At the LDA level, polar Pca2₁ Hf0.5Zr0.5O2 containing Tm on 6.25% of cation sites together with compensating O-site vacancies on 1.56% of O sites (fully relaxed, one Hf15Zr15Tm2O63 SQS, uniform switching through the tetragonal P4_2/nmc structure) (remark: not checked against measurements) shows a switching barrier of 39.2 meV per formula unit, an energy of the reversed state relative to the start, with the dopants left in place of 11.8 meV per formula unit and a spontaneous polarization (half the charge switched along c) of 51.6 μC/cm².
According to HSE06 on r2SCAN+rVV10 geometries, Sn-alloyed polar Pca2₁ HfO2 with Sn on 6.25% of cation sites ((111) film, -2% biaxial strain, Hf30Sn2O64 SQS cell, homogeneous polarization switching with polar and spacer layers interchanged) (remark: not checked against measurements; may be too low, as this method's own top may lie elsewhere; another path to the same state is lower) has a switching barrier of 37.7 meV per formula unit.
At the LDA level, cobalt-doped wurtzite ZnO (4.17% of cation sites) (zero stress, single Zn46Co2O48 SQS, homogeneous polarization switching via the nonpolar h-BN-like phase) (remark: not checked against measurements; a structure has almost no gap, so the k-mesh may be too coarse) shows a switching barrier of 123.2 meV per formula unit and an energy of the reversed state relative to the start, with the dopants left in place of 0.0 meV per formula unit.
According to LDA, Zn/Hf co-substituted wurtzite Al0.67Sc0.33N with cation-site fractions of 8.33% Zn and 8.33% Hf (unstressed, one Al24Sc16Hf4Zn4N48 SQS, +P to −P along the lowest unconstrained path located, 48 f.u. switched) (remark: not checked against measurements) has a switching barrier of 9.5 meV per formula unit.
According to PBEsol, In/La co-substituted wurtzite AlN with cation-site fractions of 16.7% In and 16.7% La (unstressed, one Al32In8La8N48 SQS, +P to −P along the lowest unconstrained path located, 48 f.u. switched) (remark: not checked against measurements) has a switching barrier of 46.4 meV per formula unit.
At the PBEsol level, polar Pca2₁ Hf0.5Zr0.5O2 containing Ba on 3.12% of cation sites together with compensating O-site vacancies on 1.56% of O sites ((001)-oriented film at +1% epitaxial strain, biaxial, one Zr16Hf15BaO63 special quasirandom structure, uniform switching through the Pbcm phase, oxygen ions passing through the cation planes) (remark: not checked against measurements) shows a switching barrier of 149.4 meV per formula unit, an energy of the reversed state relative to the start, with the dopants left in place of 0.7 meV per formula unit and a spontaneous polarization (half the charge switched along c) of 65.3 μC/cm².
At the PBEsol level, wurtzite GaN with Be on 25% of the cation sites and Sn on 25% of the cation sites (stress-free, one quasi-random Ga24Be12Sn12N48 cell, lowest unconstrained path found for polarization reversal in 48 formula units) (remark: not checked against measurements) shows a switching barrier of 88.7 meV per formula unit.
At the r²SCAN level, Zn/Zr co-substituted wurtzite GaN with cation-site fractions of 16.7% Zn and 16.7% Zr ((0001) film, -2% biaxial strain, one Ga32Zn8Zr8N48 SQS, lowest-barrier unconstrained switching path found, 48 f.u.) (remark: not checked against measurements) shows a switching barrier of 96.5 meV per formula unit.
At the PBEsol level, polar Pca2₁ HfO2 containing Gd on 6.25% of cation sites together with compensating O-site vacancies on 1.56% of O sites ((001) film, -3% biaxial strain, Hf30Gd2O63 SQS cell, homogeneous polarization switching with polar and spacer layers interchanged) (remark: not checked against measurements) shows a switching barrier of 66.4 meV per formula unit, an energy of the reversed state relative to the start, with the dopants left in place of 27.1 meV per formula unit and a spontaneous polarization (half the charge switched along c) of 58.2 μC/cm².
At the r2SCAN+rVV10 level, Zn/Ge co-substituted wurtzite GaN with cation-site fractions of 25% Zn and 25% Ge (unstressed, one Ga24Zn12Ge12N48 SQS, +P to −P along the lowest unconstrained path located, 48 f.u. switched) (remark: not checked against measurements) shows a switching barrier of 116.0 meV per formula unit.
According to r2SCAN+rVV10, polar Pca2₁ Hf0.5Zr0.5O2 containing Sr on 6.25% of cation sites together with compensating O-site vacancies on 3.12% of O sites ((001)-oriented film at -2% epitaxial strain, biaxial, one Hf15Zr15Sr2O62 special quasirandom structure, uniform switching through the Pbcm phase, oxygen ions passing through the cation planes) (remark: not checked against measurements) has a switching barrier of 118.1 meV per formula unit, an energy of the reversed state relative to the start, with the dopants left in place of 0.2 meV per formula unit and a spontaneous polarization (half the charge switched along c) of 60.7 μC/cm².
According to LDA, polar Pca2₁ HfO2 containing Y on 6.25% of cation sites together with compensating O-site vacancies on 1.56% of O sites ((001) film with εxx = εyy = +2% in the film plane, one Hf30Y2O63 SQS supercell, all polar units switched together via the tetragonal phase) (remark: not checked against measurements; the tetragonal structure is no minimum here, so the path may pass by others) has a switching barrier of 60.9 meV per formula unit, an energy of the reversed state relative to the start, with the dopants left in place of 14.5 meV per formula unit and a spontaneous polarization (half the charge switched along c) of 46.4 μC/cm².
At the HSE06 on r2SCAN+rVV10 geometries level, ferroelectric orthorhombic (Pca2_1) ZrO2 with 3.12% uncompensated oxygen vacancies (per O site) (film normal (111), 0% biaxial strain, Zr32O62 supercell, collective polarization reversal through the tetragonal phase) (remark: not checked against measurements) shows a switching barrier of 41.8 meV per formula unit.
According to r²SCAN, Ti-alloyed polar Pca2₁ HfO2 with Ti on 12.5% of cation sites ((001) film, 0% biaxial strain, Hf28Ti4O64 SQS cell, homogeneous polarization switching with polar and spacer layers interchanged) (remark: not checked against measurements) has a switching barrier of 25.7 meV per formula unit, an energy of the reversed state relative to the start, with the dopants left in place of -0.7 meV per formula unit and a spontaneous polarization (half the charge switched along c) of 49.5 μC/cm².
According to LDA, polar Pca2₁ HfO2 containing Sc on 12.5% of cation sites together with compensating O-site vacancies on 3.12% of O sites ((111) film, -2% biaxial strain, Hf28Sc4O62 SQS cell, homogeneous polarization switching with polar and spacer layers interchanged) (remark: not checked against measurements) has a switching barrier of 69.0 meV per formula unit, an energy of the reversed state relative to the start, with the dopants left in place of 45.6 meV per formula unit and a spontaneous polarization (half the charge switched along c) of 52.8 μC/cm².
According to LDA, Li/Si co-substituted wurtzite AlN with cation-site fractions of 8.33% Li and 16.7% Si (unstressed, one Al36Si8Li4N48 SQS, +P to −P along the lowest unconstrained path located, 48 f.u. switched) (remark: not checked against measurements) has a switching barrier of 92.3 meV per formula unit.
According to HSE06 on r2SCAN+rVV10 geometries, polar Pca2₁ HfO2 containing La on 6.25% of cation sites together with compensating O-site vacancies on 1.56% of O sites ((111) film, +1% biaxial strain, one Hf30La2O63 SQS, lowest-barrier unconstrained switching path found, 32 f.u.) (remark: not checked against measurements) has a switching barrier of 59.7 meV per formula unit.
According to HSE06 on r2SCAN+rVV10 geometries, Pca2₁ ZrO2 with Y on 6.25% and V on 6.25% of the cation sites (fully relaxed, one Zr28Y2V2O64 SQS, uniform switching through the tetragonal P4_2/nmc structure) (remark: not checked against measurements; the path passes a structure below both polar states; probably an upper bound) has a switching barrier of 4.5 meV per formula unit.
According to PBEsol, Li/Ga co-substituted wurtzite ZnO with cation-site fractions of 16.7% Li and 16.7% Ga (unstressed, one Zn32Li8Ga8O48 SQS, +P to −P along the lowest unconstrained path located, 48 f.u. switched) (remark: not checked against measurements) has a switching barrier of 47.5 meV per formula unit.
At the PBEsol level, Zn/W co-substituted wurtzite GaN with cation-site fractions of 6.25% Zn and 2.08% W (unstressed, one Ga44Zn3WN48 SQS, +P to −P along the lowest unconstrained path located, 48 f.u. switched) (remark: not checked against measurements) shows a switching barrier of 103.3 meV per formula unit.
At the r²SCAN level, polar orthorhombic (Pca21) ZrO2 with Ca on 3.12% of the cation sites, compensating vacancies on 1.56% of the O sites and uncompensated vacancies on 3.12% of the O sites (stress-free, one quasi-random Zr31CaO61 cell, uniform polarization reversal with oxygen crossing the cation planes, through Pbcm) (remark: not checked against measurements) shows a switching barrier of 139.4 meV per formula unit, an energy of the reversed state relative to the start, with the dopants left in place of 12.4 meV per formula unit and a spontaneous polarization (half the charge switched along c) of 66.7 μC/cm².
According to LDA, wurtzite AlN with Mg on 25% of the cation sites and Zr on 25% of the cation sites, with the dopants filling whole columns along c (stress-free, Al24Mg12Zr12N48 cell, uniform polarization reversal through the layered hexagonal structure) (remark: not checked against measurements) has a switching barrier of 35.7 meV per formula unit, an energy of the reversed state relative to the start, with the dopants left in place of -1.8 meV per formula unit and a spontaneous polarization (half the charge switched along c) of 89.8 μC/cm².
At the PBEsol level, polar Pca2₁ Hf0.5Zr0.5O2 containing Sc on 12.5% of cation sites together with compensating O-site vacancies on 3.12% of O sites ((001) film, +2% biaxial strain, one Hf14Zr14Sc4O62 SQS, lowest-barrier unconstrained switching path found, 32 f.u.) (remark: not checked against measurements) shows a switching barrier of 18.6 meV per formula unit.
According to PBEsol, Zn/Ti co-substituted wurtzite GaN with cation-site fractions of 16.7% Zn and 16.7% Ti ((0001) film, +2% biaxial strain, Ga32Zn8Ti8N48 SQS cell, homogeneous polarization switching via the h-BN-like structure) (remark: not checked against measurements) has a switching barrier of 292.7 meV per formula unit, an energy of the reversed state relative to the start, with the dopants left in place of -0.8 meV per formula unit and a spontaneous polarization (half the charge switched along c) of 122.1 μC/cm².